Within r²SCAN, W substituting for Ti (site 2 of 2) in TiTaC2 (space group P2/m) (1 in 6) is found to have a substitution energy of 2.43 eV.